Computed values

We ran r2SCAN+rVV10 on the reaction SiH2Cl2(g) → SiHCl2* + H* (dissociative adsorption; SiHCl2 goes to the Si atom and H to the Ge atom) at the two atoms of one dimer (bare Si and bare Ge) on clean Si0.5Ge0.5(001)-2×1, strained to the lattice of Si (−2.0%) (2.36 nm² cell) (remark: not checked against measurements; one random arrangement of the alloy) and found that its precursor-state adsorption energy before reaction (negative = bound) is -0.49 eV and its reaction energy ΔE, separated reactants → product is -2.03 eV.
We ran rev-vdW-DF2//r2SCAN+rVV10 on the etch step CF4(g) → CF3 (on 1 Si) + F (on 1 Si) (CF4 breaking its C-F bond) on clean Si(100)-p(2×2) with buckled dimers (1.18 nm² cell) (remark: not checked against measurements) and found that its adsorption energy of the unreacted molecule (negative = exothermic) is -0.16 eV and its ΔE_rxn (separated reactants → product) is -2.69 eV.
We ran rev-vdW-DF2//r2SCAN+rVV10 on the etch step (*O)2SiF2 + CF2(g) → (*O)SiF2-CF2-*O (CF2 inserting into the Si-O back bond; once the site has reacted with 1 HF) on (101) surface of α-cristobalite SiO₂ with 4.9 fluorine atoms per square nanometer (1.63 nm² cell) (remark: not checked against measurements) and found that its adsorption energy of the pre-reaction complex (negative if exothermic) is -0.19 eV, its ΔE (separated reactants → product) is -0.80 eV and its reaction energy from separated reactants to product at the most favorable site found is -0.86 eV.
We ran rev-vdW-DF2//r2SCAN+rVV10 on the etch step *AlBr + HBr(g) → *AlBr-Br + H (on 1 N) (HBr splitting its H-Br bond; once the site has reacted with 1 HBr) on bare AlN(10-10) (0.93 nm² cell) (remark: not checked against measurements) and found that its adsorption energy of the pre-reaction complex (negative if exothermic) is -0.88 eV.
We ran ωB97M-V//r2SCAN+rVV10 on the reaction SiH4(g) + Cl* → H* + SiH3Cl(g) (exchange with a surface group; the two bonds swap partners) at a surface Ge atom on Cl-terminated Ge(001)-(2×1) (2.56 nm² cell) (remark: not checked against measurements) and found that its precursor-state adsorption energy before reaction (negative = bound) is -0.17 eV, its reaction energy from separated reactants to separated products is -0.29 eV, its E(adsorbed products) − E(separated reactants), before desorption is -0.57 eV and its desorption energy of the gaseous product is 0.27 eV.
We ran RPBE//r2SCAN+rVV10 on the etch step (*N)SiF3 + MeOH(g) → *NH + SiF3(OCH3)(g) (MeOH breaking the last Si-N back bond; once the site has reacted with 2 HF; the site also has a dative bond) on (0001)-oriented β-Si₃N₄ covered by NH₂ and NH species at respective areal densities of 6.0 and 6.0 per nm² (1.50 nm² cell) (remark: not checked against measurements; the reference surface relaxed to a lower form) and found that its adsorption energy of the pre-reaction complex (negative if exothermic) is -0.12 eV, its reaction energy from separated reactants to separated products is -0.69 eV, its reaction energy ΔE_r (free reactants to adsorbed products, desorption excluded) is -0.60 eV and its desorption energy of the gas-phase product is -0.09 eV.
When the reaction Al(CH3)3(g) → Al(CH3)2* + CH3* (dissociative adsorption; Al(CH3)2 goes to the C atom and CH3 to the Si atom) at two bonded surface atoms (bare Si and bare C) on 4H-SiC(112̄0), otherwise H-terminated (1.07 nm² cell) is calculated with RPBE//r2SCAN+rVV10 (remark: not checked against measurements), the precursor-state adsorption energy before reaction (negative = bound) is 0.15 eV and the reaction energy ΔE, separated reactants → product is -1.84 eV.
When the ligand transfer F* + TiCl4 → Cl* + TiFCl3, which hands Cl to a top Al atom (originally bonded to 5 F) on five-coordinate site of α-AlF₃(011̄2) (1.92 nm² cell) is calculated with RPBE//r2SCAN+rVV10 (remark: not checked against measurements), the adsorption energy of the unreacted molecule (negative = exothermic) is 0.07 eV and the energy of the adsorbed products relative to the separated reactants, before desorption is 1.22 eV.